Computed values

When the intermediate in the aqueous cleavage of the Si-Br bond of Si(SiH3)3-Br (a cluster model of silicon after a halogen's etch) by HF2⁻ (no further explicit waters, etchant at 1 mol/L, associative path; at this point: adduct) is calculated with B3LYP-D4/C-PCM, the Si-Br distance (bond to the leaving group) is 2.866 Å, the Si-F distance (new bond) is 1.754 Å and the angle between the new bond and the bond to the leaving group is 180 degrees.